Calculated properties

DFT-r2SCAN gives a Zn atom (bonded to 5 O; 3.90 Å from the defect) at an O vacancy holding one H (charge -1; as H on metal; the missing O was bonded to 1 Ga and 3 Zn; nearest metals Zn at 2.0 Å, Ga at 2.2 Å, Zn at 2.5 Å, Zn at 2.5 Å and Zn at 2.7 Å) in amorphous InGaZnO4 of low density (5.53 g/cm³) (remark: not checked against measurements; a learned potential made the glass; it may ionize in a larger cell; metals trap two of the electrons, and in HSE06 such forms are almost never as stable as charge +1; without the cell's charged background, about 0.2 eV higher per unit of positive charge; with the core hole its sign may differ) an initial-state chemical shift of the Zn 1s binding energy from its mean in the defect-free film of -0.41 eV and an initial-state ΔBE(Zn 1s) vs. the same atom without the defect of -0.12 eV.

DFT-r2SCAN predicts that a Zn atom (bonded to 4 O; 3.12 Å from the defect) at an O vacancy (charge +2; the missing O was bonded to 1 In and 3 Zn; nearest metals Zn at 1.7 Å, In at 2.0 Å, Zn at 2.6 Å, Zn at 3.1 Å and Zn at 3.2 Å) in indium zinc oxide (amorphous, 1 In per 3 Zn) (remark: not checked against measurements; a learned potential made the glass; without the cell's charged background, about 0.2 eV higher per unit of positive charge; with the core hole its sign may differ) has an initial-state chemical shift of the Zn 1s binding energy from its mean in the defect-free film of 0.09 eV and an initial-state ΔBE(Zn 1s) vs. the same atom without the defect of 0.07 eV.

DFT-r2SCAN predicts that a Zn atom (bonded to 4 O; 3.65 Å from the defect) at interstitial H (charge +1; as a hydroxyl; nearest metals In at 2.3 Å, In at 2.6 Å, In at 2.7 Å, In at 2.7 Å and Ga at 3.0 Å) in a-InGaZnO (In:Ga:Zn = 2:2:1) (remark: not checked against measurements; a learned potential made the glass; includes a lasting rearrangement of the glass; without the cell's charged background, about 0.2 eV higher per unit of positive charge; with the core hole its sign may differ) has an initial-state chemical shift of the Zn 1s binding energy from its mean in the defect-free film of 0.35 eV and an initial-state ΔBE(Zn 1s) vs. the same atom without the defect of -0.03 eV.

DFT-r2SCAN gives a Zn atom (bonded to 4 O; 3.62 Å from the defect) at an O vacancy holding one H (charge -1; as H on metal; the missing O was bonded to 3 In; nearest metals In at 2.1 Å, In at 2.1 Å, In at 2.3 Å, In at 3.5 Å and Zn at 3.5 Å) in indium zinc oxide (amorphous, 1 In per 5 Zn) (remark: not checked against measurements; a learned potential made the glass; it may ionize in a larger cell; metals trap two of the electrons, and in HSE06 such forms are almost never as stable as charge +1; without the cell's charged background, about 0.2 eV higher per unit of positive charge; with the core hole its sign may differ) an initial-state chemical shift of the Zn 1s binding energy from its mean in the defect-free film of 0.11 eV and an initial-state ΔBE(Zn 1s) vs. the same atom without the defect of 0.00 eV.